Simulation summary

N12 run on Nb5Ta3As3P5 (space group Cm), neutral P antisite on the As site (PAs) (site 2 of 3), supercell of 32 atoms finished: near-Fermi-level density of states (DOS, window half-width ≈ 0.4 eV) = 0.237 states/eV per atom
r2SCAN+D3(BJ) run on Al5ScN6 (space group P3m1), In atom occupying an Al lattice site (InAl) (site 1 of 5), substituted fraction x = 1/20 (remark: doubtful: it includes the strain energy of another functional's geometry) finished: substitutional energy = 3.44 eV
DFT-r2SCAN run on AlGa3N2P2 (space group Amm2) finished: lattice parameter along the a axis = 3.504 angstrom, lattice parameter b = 7.069 angstrom, cell parameter along the c axis = 9.871 angstrom
DFT-r2SCAN run on GaIn5P3As3 (space group Cm), neutral Ga antisite on the P site (GaP) (site 1 of 3), 36-atom cell, chemical potentials of the pure elements (remark: doubtful) finished: formation energy E_f = 2.31 eV
r2SCAN+rVV10 run on FeB-type hafnium monosilicide finished: computed band gap = 0.00 eV
DFT-HSE06 run on D019 WCo3 (space group P63/mmc) finished: near-Fermi-level density of states (DOS, window half-width ≈ 0.4 eV) = 0.357 states/eV per atom, spin polarisation of the electronic states near the Fermi level = 12.43 %, largest atomic spin magnetic moment = 1.109 μB
DFT (LDA) run on Ga2In3Sc3N8 (space group P2/m), neutral missing Sc atom (VSc) (site 2 of 2), supercell of 32 atoms (remark: doubtful) finished: net magnetic moment of the simulation cell (spin only) = 0.286 μB, largest atomic spin magnetic moment = 0.028 μB
rVV10 run on ZrHf4S9Se (space group P3m1), neutral Hf self-interstitial (Hf_i), supercell of 60 atoms (remark: doubtful) finished: net magnetic moment of the simulation cell (spin only) = 0.488 μB, largest atomic spin magnetic moment = 0.036 μB
HSE12s run on GdVO4 (gadolinium vanadate) (space group I4_1/amd) finished: largest atomic spin magnetic moment = 6.960 μB
DFT-PBEsol run on NbW3Mo2 (space group Imma), (001) surface, 9.0 Å film finished: γ_surf = 3.24 J/m2
HSEsol+SOC run on Bi2NiAu (space group P-3m1) finished: near-Fermi-level density of states (DOS, window half-width ≈ 0.2 eV) = 0.356 states/eV per atom, ⟨vF⟩ = 7.209 10⁵ m/s
HISS run on Pt3CoFe4(100) surface (space group I4/mmm), thickness t = 7.5 Å (remark: doubtful: the cells may be in different spin or electronic states, so their differences needn't come from the stated change) finished: E_vac − EF = 4.55 eV
revTPSS run on Ga3Al3P4As2 (space group Cm), neutral P vacancy (site 2 of 4), 36-atom cell finished: computed max. energy gap near EF = 0.515 eV, computed HOMO-LUMO energy gap ΔEHL = 0.000 eV
DFT-PBEsol run on Hf2TiMoN2 (space group Amm2), (010) surface, 11.2 Å film finished: γ_surf = 2.69 J/m2
MACE-MPA-0 (machine-learned potential) run on VMoTiO6 (space group P4_2nm) (remark: doubtful: it relaxed to a cell whose proportions differ from the given one's by over 8%) finished: softest optical mode frequency at q = 0 (negative if unstable) = 62.49 cm-1
DFT-r2SCAN run on Al7Cu2NiPt2 (space group Cm), neutral missing Cu atom (VCu) (next to 5 Al and 3 Ni), 36-atom cell, chemical potentials of the pure elements (remark: doubtful) finished: formation energy E_f = 0.69 eV
DFT (LDA) run on Co5Hf (space group F-43m), Ni atom occupying a Co lattice site (NiCo) (16-fold site), substituted fraction x = 1/20 (remark: doubtful: it includes the strain energy of another functional's geometry) finished: substitutional energy = -0.09 eV
r2SCAN+D3(BJ) run on Mg2BrI3 (space group Pm), 2D slab, 3 layers thick finished: electron effective mass = 0.42 m_0
HSE06@PBE run on pyrite-type MgTe2 (space group Pa-3), (110) surface, 12.4 Å film finished: computed Eg (direct) = 1.688 eV
DFT-HSE06 run on ScBaP (space group P4/nmm) (remark: doubtful: it includes the strain energy of another functional's geometry) finished: heat of formation = -1.07 eV/atom
DFT-PBEsol run on Zr4HfC4N(110) surface (space group I4/mmm), thickness t = 9.3 Å finished: E_vac − EF = 3.63 eV
DFT (LDA) run on Ag2AlGaSSe3 (space group P1) finished: V/N = 22.6 A^3/atom
DFT-PBEsol run on Cd2HgTe3, (100) film, about 14 Å thick ({11-20} on the underlying hexagonal axes), with Se for the outermost Te finished: electron affinity = 4.52 eV
DFT-r2SCAN run on Au3Ge2(010) surface (space group P-1), thickness t = 5.3 Å finished: E_vac − EF = 4.62 eV